Computed values

Ba3Sr2In4 in P-3m1 was studied in DFT-r2SCAN, where its Re εr at 633 nm wavelength equals -5.1 and its dielectric loss factor ε″ at 633 nm wavelength equals 15.
tetragonal HfZrZn in I4mm, No. 107 was studied in DFT-r2SCAN, where its ⟨q_Bader⟩(Zn) equals -1.18 e.
monoclinic Ca2Pd2Zn3 in C2/m, No. 12 was studied in DFT-r2SCAN, where its plasma frequency ωp equals 4.95 eV, its √⟨v_F²⟩ equals 6.37 ×10⁵ m/s, its ρλ equals 13.9 ×10⁻¹⁶ Ω m², its ħω_p,min equals 4.16 eV, its highest plasma frequency ωp in any direction equals 5.31 eV and its resistivity–mean free path product along the best axis equals 12.4 ×10⁻¹⁶ Ω m².
hexagonal La3FeGa3Ge2 in P-62m, No. 189 was studied in DFT-r2SCAN, where its orbital-resolved DOS at EF for La 5d (eV⁻¹ per La atom) equals 0.37, its orbital-resolved DOS at EF for La 4f (eV⁻¹ per La atom) equals 0.031, its orbital-resolved DOS at EF for Fe 3d (eV⁻¹ per Fe atom) equals 0.39, its orbital-resolved DOS at EF for Ga 4s (eV⁻¹ per Ga atom) equals 0.013, its orbital-resolved DOS at EF for Ga 4p (eV⁻¹ per Ga atom) equals 0.077 and its orbital-resolved DOS at EF for Ge 4s (eV⁻¹ per Ge atom) equals 0.005.